Simulation summary

Calculations on the (001) face of ordered Ge0.4Si0.6 in C2/c, No. 15 (15.5 Å film, hydrogen-capped) with WC yield an ionization energy of 4.6 eV.
Calculations on the (110) surface of LaGaSe2 in Pmc21 (10.2 Å film) with MS0 yield an ionization energy of 4.4 eV.
Calculations on the (110) surface of CaCuAs in I41md (7.2 Å film) with DFT-PBEsol yield an ionization energy of 4.0 eV.
With hybrid DFT (HSE06), we obtain for the (11-20) surface of ScPbIO6 in P312 (5.4 Å film) an ionization energy of 7.8 eV.